CCSD(T)//ωB97X-D3(BJ) run on gas-phase dissociation SnMe2Et → SnMeEt + CH3 (remark: not checked against measurements) finished: bond dissociation energy at 0 K = 1.65 eV
r2SCAN-D4//ωB97X-D3(BJ) run on gas-phase dissociation Ge(OEt)4 → Ge(OEt)3 + OEt (remark: not checked against measurements; a structure keeps a stray imaginary mode) finished: bond dissociation energy at 0 K = 3.57 eV
B2GP-PLYP-D3(BJ)//ωB97X-D3(BJ) run on the gas-phase dissociation EtCp → C5H4 (SMILES [C]1C=CC=C1) + C2H5, parent molecule: ethylcyclopentadienyl radical (remark: not checked against measurements) finished: bond dissociation energy at 0 K = 4.38 eV
PBE0-D3(BJ)//ωB97X-D3(BJ) run on gas-phase dissociation GaCl3(NMe3) → GaCl3 + NMe3 (remark: not checked against measurements) finished: bond dissociation energy at 0 K = 1.62 eV
B2GP-PLYP-D3(BJ)//ωB97X-D3(BJ) run on gas-phase dissociation ZnMe(NMe2) → ZnMe + NMe2 (remark: not checked against measurements) finished: bond dissociation energy at 0 K = 2.98 eV
ωB97M-V//ωB97X-D3(BJ) run on gas-phase dissociation CuCp(SMe2) → CuCp + Me2S (remark: not checked against measurements) finished: bond dissociation energy at 0 K = 1.54 eV
CCSD(T)//ωB97X-D3(BJ) run on gas-phase dissociation RuMeCl3 → RuMeCl2 + Cl (remark: not checked against measurements; some of this molecule's thresholds have a large triples correction; a ground state's spin is unsure) finished: bond dissociation energy at 0 K = 2.48 eV
PBE0-D3(BJ)//ωB97X-D3(BJ) run on the gas-phase dissociation NEt3 → CH3CHN(CH2CH3)2 + H, parent molecule: triethylamine (remark: not checked against measurements) finished: bond dissociation energy at 0 K = 3.61 eV
PBE0-D3(BJ)//ωB97X-D3(BJ) run on gas-phase dissociation SiCpF2 → SiF2 + Cp (remark: not checked against measurements) finished: bond dissociation energy at 0 K = 1.17 eV
B2GP-PLYP-D3(BJ)//ωB97X-D3(BJ) run on unimolecular decomposition of SbBr2(NH2)(g) to SbBr(NH2)(g) and Br(g) (remark: not checked against measurements) finished: bond dissociation energy at 0 K = 2.88 eV
B2GP-PLYP-D3(BJ)//ωB97X-D3(BJ) run on gas-phase dissociation Co(acac) → Co + acac, acac: acetylacetonato (remark: not checked against measurements; spin-contaminated; an electronic state is unsure) finished: bond dissociation energy at 0 K = 3.27 eV
r2SCAN-D4//ωB97X-D3(BJ) run on the gas-phase dissociation VH3 → VH2 + H (remark: not checked against measurements) finished: bond dissociation energy at 0 K = 2.31 eV